Crystal & Space group & System & Method & Result \\
\hline
rutile germanium dioxide & P4₂/mnm & interstitial fluorine atom (Fᵢ) & DD-RSH-CAM & nearest-neighbour distance dNN of F (neighbour: Ge), charge +1 1.82 angstrom; nearest-neighbour distance dNN of F (neighbour: O), charge -1 2.11 angstrom \\
diamond-cubic germanium & - & substitutional fluorine (FGe) & HSE & nearest-neighbour distance dNN of F (neighbour: Ge), charge -2 1.83 angstrom; F dopant offset from the lattice site at q = -2 1.38 angstrom; nearest-neighbour distance dNN of F (neighbour: Ge), charge -3 1.84 angstrom; F dopant offset from the lattice site at q = -3 1.41 angstrom \\
alpha-germanium telluride & - & fluorine-on-tellurium substitution (FTe) & HSE & nearest-neighbour distance dNN of F (neighbour: Ge), charge +1 1.83 angstrom; F dopant offset from the lattice site at q = +1 0.84 angstrom; nearest-neighbour distance dNN of F (neighbour: Ge), charge -1 1.86 angstrom; F dopant offset from the lattice site at q = -1 1.03 angstrom \\
cristobalite-like germanium diselenide & I-42d & interstitial fluorine atom (Fᵢ) & HSE & nearest-neighbour distance dNN of F (neighbour: Ge), charge +1 1.79 angstrom; nearest-neighbour distance dNN of F (neighbour: Ge), charge -1 1.85 angstrom \\